crystal  space group  theory  computed band gap E_g [eV]
YBi3O4S2  Cm  rev-vdW-DF2  1.8
RuP3  P-1  DFT-HSE06  1.5
CsCa2Cl5  I4/mcm  DFT-HSE06  6.5
NiF3  R-3  DFT-HSE06  2.1